At the DFT-r2SCAN level, NaGeTe$_2$ (P$\bar{1}$, No. 2) shows a volume of 33.4 Å³/atom. According to DFT-r2SCAN, W$_4$Nb (C2/m, No. 12) has a volume of 16.2 Å³/atom. At the r²SCAN+rVV10 level, ZrCe$_4$O$_{10}$ (R$\bar{3}$m, No. 166) shows a volume of 12.8 Å³/atom. According to DFT-r2SCAN, TaY$_6$O$_{12}$ (R$\bar{3}$, No. 148) has a volume of 13.5 Å³/atom. At the DFT-r2SCAN level, ZrAsH (P$\bar{6}$m2, No. 187) shows a volume of 13.9 Å³/atom. According to DFT-r2SCAN, AlMnPt$_2$ (I4/mmm, No. 139) has a volume of 14.7 Å³/atom. According to r²SCAN+U, V$_3$Li$_4$OF$_{11}$ (P1, No. 1) has a volume of 10.5 Å³/atom. At the DFT-r2SCAN level, GaScZn$_3$O$_6$ (R3m, No. 160) shows a volume of 11.5 Å³/atom. At the DFT-r2SCAN level, MoMgF$_6$ (R$\bar{3}$, No. 148) shows a volume of 13.3 Å³/atom. At the DFT-r2SCAN level, Ta$_5$TiC$_4$ (C2/m, No. 12) shows a volume of 12.6 Å³/atom. According to DFT-r2SCAN, Ca2V2O7 (C2/m) has a volume of 14.7 Å³/atom. At the r²SCAN+U level, Fe$_8$Ba$_8$O$_{21}$ (P1, No. 1) shows a volume of 14.4 Å³/atom.